Computed values

1. hydroxylated (101) surface of α-cristobalite SiO2, 4.9 OH nm⁻², all single silanols, reaction O-AlEt2* + H2O → O-AlEt(OH)* + C2H6 (co-reactant's ligand exchange; following O-H* + AlEt3 → O-AlEt2* + C2H6; the grafted Al is bonded to one O and one OH of the surface), cell cross-section 1.63 nm² parallel to the surface: transition-state theory on RPBE//r2SCAN+rVV10 (remark: r2SCAN+rVV10 missed its lab check on barriers) common logarithm of the barrier-crossing frequency per free site, in s⁻¹, from the gas at 1 Torr and 200 °C 1.2, common logarithm of the barrier-crossing frequency per free site, in s⁻¹, from the gas at 1 Torr and 300 °C 1.2, common logarithm of the barrier-crossing frequency per free site, in s⁻¹, from the gas at 1 Torr and 400 °C 1.2, log10(k/s⁻¹) from the adsorbed state at 100 °C 4.4, log10(k/s⁻¹) from the adsorbed state at 200 °C 6.1, log10(k/s⁻¹) from the adsorbed state at 300 °C 7.1
2. hydrogen-passivated silicon (110) surface outside the reaction site, reaction SiH3CH3(g) → SiH2CH3* + H* (dissociative adsorption) at two bonded surface atoms (bare Si and bare Si), cell cross-section 1.25 nm² parallel to the surface: transition-state theory on HSE06-D3(BJ)//r2SCAN+rVV10 with a CCSD(T) cluster correction (remark: r2SCAN+rVV10 missed its lab check on barriers) common logarithm of the barrier-crossing frequency per free site, in s⁻¹, from the gas at 1 Torr and 400 °C 0.8, common logarithm of the barrier-crossing frequency per free site, in s⁻¹, from the gas at 1 Torr and 600 °C 1.0, common logarithm of the barrier-crossing frequency per free site, in s⁻¹, from the gas at 1 Torr and 800 °C 1.1, common logarithm of the barrier-crossing frequency per free site, in s⁻¹, from the gas at 1 Torr and 1000 °C 1.3, log10(k/s⁻¹) from the adsorbed state at 400 °C 8.7, log10(k/s⁻¹) from the adsorbed state at 600 °C 9.5